Simulation summary

rock-salt zirconium mononitride (#225); DFT (PBEsol); lattice constant a: 4.5524 Å; vs measured: a = 4.567 Å (NaCl type)
tetragonal (P42/nmc) ZrO2 with La on 6.25% of the cation sites and Nb on 6.25% of the cation sites, clamped to the polar phase's (001) plane at -2% biaxial strain, in its own lowest orientation, one quasi-random Zr28La2Nb2O64 cell; r2SCAN+rVV10 (remark: not checked against measurements); shortest edge of the pseudocubic cell: 4.995 Å; middle edge of the pseudocubic cell: 5.187 Å; longest edge of the pseudocubic cell: 5.239 Å